formula, case, theory, remark, partial charge of the reacting Ru atom at the transition state from Bader analysis [e], partial charge of the reacting C atom at the transition state from Bader analysis [e], partial charge of the reacting H atom at the transition state from Bader analysis [e]
pristine Ru(0001), "reaction Hf(NMe2)4 → C8H23HfN4* + H* (by C-H scission; Hf(NMe2)4 = tetrakis(dimethylamido)hafnium) at a full inhibitor layer of benzaldehyde (bound by benzaldehyde → C7H5O* + ½ H2; 2.5 per nm²), 1.57 nm² periodic slab model", r2SCAN+rVV10, "the inhibitors move aside, over an unknown barrier", 0.04, 0.59, -0.14